* methylated amorphous SiO2 as a model for SiOCH, with 2.8 Si–CH3 nm⁻² and 1.4 OH nm⁻², reaction O-H* + SiPh(OMe)3 → O-SiPh(OMe)2* + MeOH (SiPh(OMe)3 = trimethoxy(phenyl)silane), in-plane cell area 1.45 nm²: HSE06-D3(BJ)//r²SCAN+rVV10 (remark: r2SCAN+rVV10 missed its lab check on barriers; one patch of a glass that a learned potential made; the slab may have a lower form) activation barrier relative to the adsorbed state 1.46 eV, transition-state energy relative to the separated reactants 0.17 eV